Calculated properties

titanium trichloride (C2/m) by constrained RPA (on r2SCAN's bands without spin) -> intra-atomic exchange parameter J_cRPA for the frontier d states 0.42 eV, interionic electron-transfer cost normalised to the hopping-induced spread of the orbitals 3.16, U/W for the frontier d manifold in the constrained random-phase approximation 4.62, U_cRPA (frontier d bands) 4.2 eV